[r2SCAN+rVV10] orthorhombic Sr4InN (space group Cmcm): minimum strontium–nitrogen bond distance d_min = 2.46 angstrom, minimum strontium–indium bond distance d_min = 3.57 angstrom
[DFT (r2SCAN)] orthorhombic B2SO6 (space group Ibam): minimum boron–oxygen bond distance d_min = 1.37 angstrom, minimum sulfur–oxygen bond distance d_min = 1.48 angstrom
[r2SCAN+rVV10] orthorhombic C5H10ClNO (space group P212121): minimum hydrogen–oxygen bond distance d_min = 1.05 angstrom, minimum carbon–hydrogen bond distance d_min = 1.09 angstrom, minimum carbon–oxygen bond distance d_min = 1.29 angstrom, minimum carbon–nitrogen bond distance d_min = 1.30 angstrom, minimum hydrogen–chlorine bond distance d_min = 1.78 angstrom
[DFT (r2SCAN)] tetragonal ScVSn (space group P4/nmm): minimum vanadium–tin bond distance d_min = 2.81 angstrom, minimum scandium–tin bond distance d_min = 2.93 angstrom